Calculated properties

Task: estimate the MACE-MPA-0 (machine-learned potential) result for the (001) surface plane of RuO<sub>2</sub> (ruthenium dioxide) (space group P4<sub>2</sub>/mnm) (4.7 Å thick).
Answer: surface energy γ 1.7 J m⁻²

Task: estimate the DFT (PBEsol) result for the (11-20) surface plane of MoNbB<sub>4</sub> (space group P6/mmm) (9.2 Å thick).
Answer: mean nearest-neighbor separation 1.959 angstrom, film thickness (nucleus to nucleus) 7.730 angstrom and minimum interatomic distance 1.721 angstrom

Q: What does DFT (PBEsol) give for the (11-20) surface plane of Zr<sub>2</sub>CN (space group R-3m) (8.2 Å thick)?
A: The surface energy γ is 3.2 J m⁻².

Q: What does DFT-LDA give for the (110) surface plane of tetragonal silver indium selenide (4.4 Å thick)?
A: The EA is 4.1 eV.

Task: estimate the DFT (PBEsol) result for the (001) surface of ε-FeSi (space group P213) (11.0 Å film) (remark: doubtful).
Answer: mean nearest-neighbor separation 2.281 angstrom, film thickness (nucleus to nucleus) 9.578 angstrom and minimum interatomic distance 2.263 angstrom

Task: estimate the r2SCAN meta-GGA result for N<sub>i</sub><sup>0</sup> in HfSi<sub>5</sub>N<sub>8</sub> (space group I-4) (28-atom supercell).
Answer: calculated maximum gap around the Fermi energy 1.944 eV and calculated energy gap between occupied and unoccupied states 0.721 eV

Task: estimate the DFT (PBEsol) result for Cl<sub>O</sub> (next to 2 W) in ReWO<sub>6</sub> (space group P4/mmm) (with 8.33% chlorine).
Answer: a 5.296 angstrom, lattice parameter c 3.860 angstrom, average nearest-neighbor distance at the 2-coordinate dopant site 2.343 angstrom and relative change in volume per atom -0.362 %

Q: What does DFT (PBE) give for Zn<sub>Si</sub> in A15 trimolybdenum silicide (1/8 substitution)?
A: The ΔE<sub>sub</sub> is 1.1 eV.